Calculated properties

formula, space group, theory, remark, mixing energy relative to AuTlBr₄ and AuTlI₄ in the C2/m structure [meV/atom]
TlAuI₃Br, Cc, HISS+SOC, doubtful: it includes the strain energy of another functional's geometry, 0.628